Simulation summary

tetragonal KAuS2 [P4/mbm] by r²SCAN+rVV10 shifted to the HSE06 gap → static refractive index n(0) 2.54, high-frequency dielectric constant ε_∞ 6.47, real part of the complex refractive index at 589 nm 2.87, optical birefringence (λ → ∞) 0.660, refractive-index anisotropy at 589 nm 0.924, direct absorption edge (α = 1 μm⁻¹) 2.59 eV
tetragonal Cs2Yb2BiAs [P4mm] by r²SCAN+rVV10 shifted to the HSE06 gap → static refractive index n(0) 2.61, high-frequency dielectric constant ε_∞ 6.80, real part of the complex refractive index at 589 nm 3.12, optical birefringence (λ → ∞) 0.030, refractive-index anisotropy at 589 nm 0.113, direct absorption edge (α = 1 μm⁻¹) 1.55 eV
C15H12BrN3O [P21] by r²SCAN+rVV10 shifted to the HSE06 gap → static refractive index n(0) 1.83, high-frequency dielectric constant ε_∞ 3.35, real part of the complex refractive index at 589 nm 1.88, optical birefringence (λ → ∞) 0.159, refractive-index anisotropy at 589 nm 0.183, Abbe number V_d 21
rhombohedral Cs3NbPoS3 [R3m] by r²SCAN+rVV10 shifted to the HSE06 gap → static refractive index n(0) 2.13, high-frequency dielectric constant ε_∞ 4.52, real part of the complex refractive index at 589 nm 2.30, optical birefringence (λ → ∞) 0.077, refractive-index anisotropy at 589 nm 0.152, Abbe number V_d 6.9
hexagonal LiZnSb [P63mc] by r²SCAN shifted to the HSE06 gap → static refractive index n(0) 3.69, high-frequency dielectric constant ε_∞ 13.6, real part of the complex refractive index at 589 nm 4.52, optical birefringence (λ → ∞) 0.115, refractive-index anisotropy at 589 nm 0.240, direct absorption edge (α = 1 μm⁻¹) 1.54 eV
tetragonal CuAuAl2Te4 [I-4] by r²SCAN+rVV10 shifted to the HSE06 gap → static refractive index n(0) 2.96, high-frequency dielectric constant ε_∞ 8.74, real part of the complex refractive index at 589 nm 3.45, optical birefringence (λ → ∞) 0.021, refractive-index anisotropy at 589 nm 0.035, direct absorption edge (α = 1 μm⁻¹) 1.89 eV
triclinic C20H14Br4N6O6 [P-1] by r²SCAN+rVV10 shifted to the HSE06 gap → static refractive index n(0) 1.84, high-frequency dielectric constant ε_∞ 3.37, real part of the complex refractive index at 589 nm 1.89, optical birefringence (λ → ∞) 0.433, refractive-index anisotropy at 589 nm 0.496, Abbe number V_d 19
Li3Cd2RuO6 [C2/m] by r²SCAN shifted to the HSE06 gap → static refractive index n(0) 2.25, high-frequency dielectric constant ε_∞ 5.06, real part of the complex refractive index at 589 nm 2.44, optical birefringence (λ → ∞) 0.208, refractive-index anisotropy at 589 nm 0.331, direct absorption edge (α = 1 μm⁻¹) 2.63 eV
rhombohedral Ge8Te7Se [R3m] by r²SCAN+rVV10 shifted to the HSE06 gap → static refractive index n(0) 5.69, high-frequency dielectric constant ε_∞ 32.4, real part of the complex refractive index at 589 nm 5.76, optical birefringence (λ → ∞) 0.497, refractive-index anisotropy at 589 nm 0.620, direct absorption edge (α = 1 μm⁻¹) 0.92 eV
trigonal LiPbGaF6 [P312] by r²SCAN shifted to the HSE06 gap → static refractive index n(0) 1.57, high-frequency dielectric constant ε_∞ 2.48, real part of the complex refractive index at 589 nm 1.59, optical birefringence (λ → ∞) 0.013, refractive-index anisotropy at 589 nm 0.013, Abbe number V_d 50
Na2BaWF8 [P-1] by r²SCAN+U shifted to the HSE06 gap → static refractive index n(0) 1.50, high-frequency dielectric constant ε_∞ 2.25, real part of the complex refractive index at 589 nm 1.52, optical birefringence (λ → ∞) 0.041, refractive-index anisotropy at 589 nm 0.046, direct absorption edge (α = 1 μm⁻¹) 3.57 eV
monoclinic Ca2LaUO6 [Pc] by r²SCAN+U shifted to the HSE06 gap → static refractive index n(0) 1.96, high-frequency dielectric constant ε_∞ 3.84, real part of the complex refractive index at 589 nm 2.00, optical birefringence (λ → ∞) 0.045, refractive-index anisotropy at 589 nm 0.047, Abbe number V_d 39
monoclinic CsBePuSe3 [P21/m] by r²SCAN+rVV10 shifted to the HSE06 gap → static refractive index n(0) 2.19, high-frequency dielectric constant ε_∞ 4.79, real part of the complex refractive index at 589 nm 2.41, optical birefringence (λ → ∞) 0.227, refractive-index anisotropy at 589 nm 0.499, direct absorption edge (α = 1 μm⁻¹) 2.16 eV
orthorhombic YAuSnSeS2 [Cmcm] by r²SCAN+rVV10 shifted to the HSE06 gap → static refractive index n(0) 3.23, high-frequency dielectric constant ε_∞ 10.4, real part of the complex refractive index at 589 nm 4.46, optical birefringence (λ → ∞) 0.120, refractive-index anisotropy at 589 nm 0.805, direct absorption edge (α = 1 μm⁻¹) 1.79 eV
rhombohedral NaAg2YBr6 [R3] by r²SCAN+rVV10 shifted to the HSE06 gap → static refractive index n(0) 1.94, high-frequency dielectric constant ε_∞ 3.76, real part of the complex refractive index at 589 nm 1.99, optical birefringence (λ → ∞) 0.003, refractive-index anisotropy at 589 nm 0.004, Abbe number V_d 24
triclinic IrSi3P3 [P1] by r²SCAN shifted to the HSE06 gap → static refractive index n(0) 3.76, high-frequency dielectric constant ε_∞ 14.1, real part of the complex refractive index at 589 nm 4.68, optical birefringence (λ → ∞) 0.336, refractive-index anisotropy at 589 nm 0.708, direct absorption edge (α = 1 μm⁻¹) 2.13 eV
C8H18Cl2Cu2S2 [P21/c] by r²SCAN+rVV10 shifted to the HSE06 gap → static refractive index n(0) 1.80, high-frequency dielectric constant ε_∞ 3.24, real part of the complex refractive index at 589 nm 1.83, optical birefringence (λ → ∞) 0.018, refractive-index anisotropy at 589 nm 0.020, Abbe number V_d 37
orthorhombic LiLaCe2N4 [Cmcm] by r²SCAN shifted to the HSE06 gap → static refractive index n(0) 2.91, high-frequency dielectric constant ε_∞ 8.47, real part of the complex refractive index at 589 nm 3.37, optical birefringence (λ → ∞) 0.121, refractive-index anisotropy at 589 nm 0.214, direct absorption edge (α = 1 μm⁻¹) 2.27 eV
trigonal K3V2MoO8 [P-3m1] by r²SCAN+U shifted to the HSE06 gap → static refractive index n(0) 2.11, high-frequency dielectric constant ε_∞ 4.47, real part of the complex refractive index at 589 nm 2.37, optical birefringence (λ → ∞) 0.014, refractive-index anisotropy at 589 nm 0.124, direct absorption edge (α = 1 μm⁻¹) 2.37 eV
Rb2NpCl2F4 [C2/m] by r²SCAN+rVV10 shifted to the HSE06 gap → static refractive index n(0) 1.52, high-frequency dielectric constant ε_∞ 2.31, real part of the complex refractive index at 589 nm 1.53, optical birefringence (λ → ∞) 0.057, refractive-index anisotropy at 589 nm 0.062, Abbe number V_d 64
trigonal Ba3TeSe2 [P-3m1] by r²SCAN+rVV10 shifted to the HSE06 gap → static refractive index n(0) 2.25, high-frequency dielectric constant ε_∞ 5.05, real part of the complex refractive index at 589 nm 2.41, optical birefringence (λ → ∞) 0.005, refractive-index anisotropy at 589 nm 0.001, direct absorption edge (α = 1 μm⁻¹) 2.75 eV
orthorhombic Ca(OH)F [Pmn21] by r²SCAN shifted to the HSE06 gap → static refractive index n(0) 1.51, high-frequency dielectric constant ε_∞ 2.28, real part of the complex refractive index at 589 nm 1.52, optical birefringence (λ → ∞) 0.005, refractive-index anisotropy at 589 nm 0.007, Abbe number V_d 75
tetragonal CaPb4Te5 [I4/mmm] by r²SCAN shifted to the HSE06 gap+SOC → static refractive index n(0) 4.97, high-frequency dielectric constant ε_∞ 24.7, real part of the complex refractive index at 589 nm 4.61, optical birefringence (λ → ∞) 0.624, refractive-index anisotropy at 589 nm 0.543, direct absorption edge (α = 1 μm⁻¹) 0.50 eV
LiNiFeF6 [P42nm] by r²SCAN+U shifted to the HSE06 gap → static refractive index n(0) 1.56, high-frequency dielectric constant ε_∞ 2.42, real part of the complex refractive index at 589 nm 1.58, optical birefringence (λ → ∞) 0.029, refractive-index anisotropy at 589 nm 0.030, Abbe number V_d 39
tetragonal PrSmO2Cl2 [P4mm] by r²SCAN shifted to the HSE06 gap → static refractive index n(0) 1.99, high-frequency dielectric constant ε_∞ 3.94, real part of the complex refractive index at 589 nm 2.02, optical birefringence (λ → ∞) 0.039, refractive-index anisotropy at 589 nm 0.041, Abbe number V_d 43
trigonal NiFe2Br6Cl2 [P-3] by r²SCAN+U+rVV10 shifted to the HSE06 gap → static refractive index n(0) 2.03, high-frequency dielectric constant ε_∞ 4.12, real part of the complex refractive index at 589 nm 2.19, optical birefringence (λ → ∞) 0.005, refractive-index anisotropy at 589 nm 0.012, Abbe number V_d 6.2
tetragonal La5InSe8 [I-4] by r²SCAN+rVV10 shifted to the HSE06 gap → static refractive index n(0) 3.00, high-frequency dielectric constant ε_∞ 9.00, real part of the complex refractive index at 589 nm 3.32, optical birefringence (λ → ∞) 0.052, refractive-index anisotropy at 589 nm 0.013, direct absorption edge (α = 1 μm⁻¹) 1.85 eV
6H-cadmium diiodide [P3m1] by r²SCAN shifted to the HSE06 gap+SOC → static refractive index n(0) 2.24, high-frequency dielectric constant ε_∞ 5.00, real part of the complex refractive index at 589 nm 2.35, optical birefringence (λ → ∞) 0.033, refractive-index anisotropy at 589 nm 0.035, Abbe number V_d 14 [experiment: CdI2 (phase not stated): refractive index = 2.7 (at 600 nm), electronic permittivity = 4.3 (along c, infrared reflectivity), size of the birefringence = 0.2 (single crystal, at 650 nm, approximate, uniaxial negative)]
monoclinic RbSiAsS4 [P21/m] by r²SCAN+rVV10 shifted to the HSE06 gap → static refractive index n(0) 2.26, high-frequency dielectric constant ε_∞ 5.11, real part of the complex refractive index at 589 nm 2.39, optical birefringence (λ → ∞) 0.141, refractive-index anisotropy at 589 nm 0.186, Abbe number V_d 12
Ba7Ti(BO3)6 [R-3] by r²SCAN shifted to the HSE06 gap → static refractive index n(0) 1.78, high-frequency dielectric constant ε_∞ 3.16, real part of the complex refractive index at 589 nm 1.81, optical birefringence (λ → ∞) 0.015, refractive-index anisotropy at 589 nm 0.019, Abbe number V_d 38
monoclinic KRaSiO3(OH) [P21] by r²SCAN shifted to the HSE06 gap → static refractive index n(0) 1.63, high-frequency dielectric constant ε_∞ 2.67, real part of the complex refractive index at 589 nm 1.65, optical birefringence (λ → ∞) 0.011, refractive-index anisotropy at 589 nm 0.011, Abbe number V_d 61
monoclinic NH4H2PO3 [P21/c] by r²SCAN+rVV10 shifted to the HSE06 gap → static refractive index n(0) 1.55, high-frequency dielectric constant ε_∞ 2.40, real part of the complex refractive index at 589 nm 1.56, optical birefringence (λ → ∞) 0.044, refractive-index anisotropy at 589 nm 0.045, Abbe number V_d 74